Simulation summary

Task: estimate the HSE06 result for a cobalt atom occupying an iron lattice site (CoFe) (site 2 of 2) in triclinic LiFeO3 (P1, No. 1) (sublattice concentration 1/6) (remark: not the ground state; doubtful: it includes the strain energy of another functional's geometry).
Answer: substitution energy E_sub 1.5 eV

Task: estimate the revTPSS result for tetragonal Sr4Au2O (I4/mmm, No. 139).
Answer: density of states within about 0.4 eV of the Fermi energy 0.514 states/eV per atom

Q: What does PET-OMat-S (machine-learned potential) give for Ti3TaGa2C2 (P3m1)?
A: The E_f is -0.8 eV per atom.

Task: estimate the r²SCAN result for hexagonal Fe6BGe2 (P-62m, No. 189).
Answer: lattice constant a 6.289 Å and length of lattice vector c 2.987 Å

Q: What does HSE06 give for Ta substituting for Zr in ScZrP2 (R-3m) (1 in 7)?
A: The density of states within about 0.4 eV of the Fermi energy is 0.310 states/eV per atom.

Task: estimate the BLYP result for a neutral vacant iron site (VFe) in cubic TiFeNiAl (F-43m, No. 216) (32-site supercell).
Answer: density of states within about 0.4 eV of the Fermi energy 0.644 states/eV per atom, near-EF spin polarization 14.80 %, cell spin magnetic moment 4 Bohr magnetons and maximum spin magnetic moment on a single atom 0.685 Bohr magnetons

Q: What does DD-RSH-CAM give for a mercury atom occupying an indium lattice site (HgIn) in orthorhombic CaInCl3 (Cmcm, No. 63) (sublattice concentration 1/6)?
A: The calculated width of the largest electronic gap close to EF is 2.574 eV, the calculated E_gap (HOMO-LUMO) is 2.448 eV, the cell spin magnetic moment is 1 Bohr magnetons and the maximum spin magnetic moment on a single atom is 0.507 Bohr magnetons.

Task: estimate the mBEEF result for Ge substituting for Ga in LaAuGa2 (R-3m) (1 in 16) (remark: doubtful: it includes the strain energy of another functional's geometry).
Answer: substitution energy E_sub 0.0 eV